First-principles data

| Formula | Space group | Theory | Bulk modulus B [GPa] |
|---|---|---|---|
| tetragonal MnPt₅Ge | P4/mmm | DFT (r2SCAN) | 211 |
| LaZnGe | P63/mmc | DFT (r2SCAN) | 77 |
| YMg2Rh | Cmcm | DFT (r2SCAN) | 68 |
| orthorhombic AgCuSe (copper silver selenide) | Cmcm | DFT (r2SCAN) | 44 |
| rhombohedral NaDyS₂ | R3̄m | DFT (r2SCAN) | 50 |
| Sc3AsN | Cmcm | DFT (r2SCAN) | 120 |
| monoclinic C₆H₁₃Cl₂Fe₂NO₁₁ | Cc | r²SCAN+U+rVV10 | 20 |
| monoclinic SrRhZn₃ | C2/m | DFT (r2SCAN) | 65 |